DFT results

Experimentally, TaAl3 (I4/mmm) has a formation enthalpy of -95.3 kJ/mol (298 K, Knudsen effusion mass spectrometry). With HSE06, we obtain for D022 TaAl3 a ΔEf of -0.40 eV atom⁻¹.